First-principles data

Formula, System, Method, Remark, Result
added B atom in a-TiN, "largest-void insertion with ionic relaxation, mean of the per-site values", RPBE on r2SCAN geometries, "the same calculation in r2SCAN missed its lab check; a learned potential made the glass; some hops don't start from their lowest state; an estimate, as the glass settled further at some sites; single hops understate the barrier to diffusion", "solution energy at the saddle point of the lowest-barrier hop, relative to bulk B 1.57 eV"
an extra Sb atom in amorphous Ti37Al27C36, "relaxed from the largest voids, mean over sites", PBEsol on r2SCAN geometries, "the same calculation in r2SCAN missed its lab check; a learned potential made the glass; other atoms move most in some hops; an estimate, as the glass settled further at some sites; single hops understate the barrier to diffusion", "solution energy at the saddle point of the lowest-barrier hop, relative to bulk Sb 2.71 eV"
added Sb atom in a-Ta4N5, "largest-void insertion with ionic relaxation, mean of the per-site values", PBEsol on r2SCAN geometries, "the same calculation in r2SCAN missed its lab check; a learned potential made the glass; an estimate, as the glass settled further at some sites; single hops understate the barrier to diffusion", "solution energy at the saddle point of the lowest-barrier hop, relative to bulk Sb 3.76 eV"
an extra In atom in amorphous Ru46W28N26, "relaxed from the largest voids, mean over sites", RPBE on r2SCAN geometries, "the same calculation in r2SCAN missed its lab check; a learned potential made the glass; other atoms move most in some hops; an estimate, as the glass settled further at some sites; single hops understate the barrier to diffusion", "solution energy at the saddle point of the lowest-barrier hop, relative to bulk In 3.05 eV"
an extra Ru atom in amorphous Ti37Al27C36, "relaxed from the largest voids, mean over sites", r²SCAN, this method missed its lab check; a learned potential made the glass; the glass settled further at some sites; single hops understate the barrier to diffusion, "solution energy at the saddle point of the lowest-barrier hop, relative to bulk Ru 0.04 eV"
an extra La atom in amorphous Cu50Ta50, "relaxed from the largest voids, mean over sites", r²SCAN, not checked against measurements; a learned potential made the glass; other atoms move most in some hops, "solution energy at the saddle point of the lowest-barrier hop, relative to bulk La 3.09 eV"
added Cu atom in a-TiN, "largest-void insertion with ionic relaxation, mean of the per-site values", r²SCAN, "this method missed its lab check; a learned potential made the glass; an estimate, as the glass settled further at some sites; single hops understate the barrier to diffusion", "solution energy at the saddle point of the lowest-barrier hop, relative to bulk Cu 2.50 eV"
added Bi atom in a-W39Si23N38, "largest-void insertion with ionic relaxation, mean of the per-site values", RPBE on r2SCAN geometries, "the same calculation in r2SCAN missed its lab check; a learned potential made the glass; an estimate, as the glass settled further at some sites; the glass settled further at some sites; single hops understate the barrier to diffusion", "solution energy at the saddle point of the lowest-barrier hop, relative to bulk Bi 3.88 eV"
added P atom in a-W2C, "largest-void insertion with ionic relaxation, mean of the per-site values", r²SCAN, "this method missed its lab check; a learned potential made the glass; an estimate, as the glass settled further at some sites; the glass settled further at some sites; single hops understate the barrier to diffusion", "solution energy at the saddle point of the lowest-barrier hop, relative to bulk P 1.79 eV"
an extra Zn atom in amorphous Ru46W28N26, "relaxed from the largest voids, mean over sites", PBEsol on r2SCAN geometries, "the same calculation in r2SCAN missed its lab check; a learned potential made the glass; the glass settled further at some sites; an estimate, as the glass settled further at some sites; single hops understate the barrier to diffusion", "solution energy at the saddle point of the lowest-barrier hop, relative to bulk Zn 1.41 eV"
added Y atom in a-TaN, "largest-void insertion with ionic relaxation, mean of the per-site values", r²SCAN, "this method missed its lab check; a learned potential made the glass; an estimate, as the glass settled further at some sites; single hops understate the barrier to diffusion", "solution energy at the saddle point of the lowest-barrier hop, relative to bulk Y 1.90 eV"